| Compound | Symmetry | Theory | Remark | Result |
|---|---|---|---|---|
| ZrCuGe | P4/nmm, #129 | r2SCAN meta-GGA | metallic, and in good metals electrons carry most of the heat | carrier thermal conductivity at 300 K according to the Wiedemann–Franz law 51 W/(m·K); B/G 1.73; speed of longitudinal sound waves 5.75 km/s; speed of sound (transverse waves) 3.29 km/s; average speed of sound 3.65 km/s; Debye temperature θD 429 K; minimum phonon thermal conductivity 1.1 W/(m·K) |
| MnAg7 | Fm-3m, #225 | r2SCAN meta-GGA | - | V/N 17.2 Å³ per atom |
| Eu2InSbO7 | Imma, #74 | r2SCAN meta-GGA | - | mean Eu Bader volume 15.2 Å^3; mean In Bader volume 11.8 Å^3; mean Sb Bader volume 9.0 Å^3; mean O Bader volume 13.6 Å^3 |
| Rb2TaSBr5 | I4mm, #107 | r2SCAN+rVV10 | - | theoretical bandgap 1.94 eV |
| CaMnZr2N4 | Cmcm, #63 | r2SCAN meta-GGA | - | magnetization M 0.00 μB per atom |
| CuZn2WO6 | P2_1/c, #14 | r2SCAN+U | - | Cu 3d orbital occupancy per atom 9.2; band center ε_3d − E_VBM of occupied Cu states -3.30 eV; Zn 3d orbital occupancy per atom 9.9; band center ε_3d − E_VBM of occupied Zn states -4.46 eV; W 5d orbital occupancy per atom 3.0; band center ε_5d − E_VBM of occupied W states -4.57 eV |
| In2GaF5 | C2/c | r2SCAN+rVV10 | - | bulk modulus B0 21 GPa |
| HoPd3S4 | Pm-3n, #223 | r2SCAN meta-GGA | - | ε2^inter(0.5 eV) 23; ε2^inter(0.75 eV) 8.1; ε2^inter(1 eV) 2.5; ε2^inter(1.25 eV) 4.5; ε2^inter(1.5 eV) 6.0; ε2^inter(2 eV) 15 |
| LiSrLa3MnO8 | Amm2, #38 | r2SCAN+U | - | V/N 13.1 Å³ per atom |
| Mg3NiIn | Pmma | r2SCAN meta-GGA | - | mean Mg Bader volume 7.6 Å^3; mean Ni Bader volume 34.7 Å^3; mean In Bader volume 38.5 Å^3 |
| BaOs2O8 | C2/m | r2SCAN+rVV10 | - | Ba 5p orbital occupancy per atom 5.9; band center ε_5p − E_VBM of occupied Ba states -12.59 eV; Os 5d orbital occupancy per atom 4.8; band center ε_5d − E_VBM of occupied Os states -7.25 eV; O 2p orbital occupancy per atom 4.7; band center ε_2p − E_VBM of occupied O states -4.79 eV |
| Sc2RuPt | P4/mmm, #123 | r2SCAN meta-GGA | - | Vzz at the Sc nucleus 1.08 ×10²¹ V/m²; EFG asymmetry parameter η at the Sc site 0.54; Sc quadrupolar coupling magnitude 5.75 MHz; highest Sc NQR frequency 1.19 MHz; Vzz at the Ru nucleus -3.91 ×10²¹ V/m²; EFG asymmetry parameter η at the Ru site 0.00 |